Crystal; Space group; Case; Functional; 900 K Seebeck coefficient when doped to 1e+18 carriers per cubic centimeter [uV/K]; 900 K Seebeck coefficient when doped to 1e+19 carriers per cubic centimeter [uV/K]; 900 K Seebeck coefficient when doped to 1e+20 carriers per cubic centimeter [uV/K]; 900 K Seebeck coefficient when doped to 1e+21 carriers per cubic centimeter [uV/K]
Bi2ZnF8; C2/m; conduction electrons; HSE06 + spin-orbit coupling; -773; -575; -377; -184